DFT results

Task: estimate the r²SCAN result for CoRuAs₂ in P2₁/m.
Answer: average As-site bond length (first coordination sphere) 2.525 Å

Task: estimate the rev-vdW-DF2 result for Mn2CAs2O2 in C2/m.
Answer: average As-site bond length (first coordination sphere) 1.746 Å

Task: estimate the HSE result for Sr₂BiAsO₂Te₃ in Cm.
Answer: average As-site bond length (first coordination sphere) 1.763 Å

Task: estimate the r²SCAN result for Ir₂As₃N in P2₁ (at the lattice parameters of Ir₂P₃N) (remark: doubtful: the result may have an error that comes from the set-up or the analysis).
Answer: average As-site bond length (first coordination sphere) 2.235 Å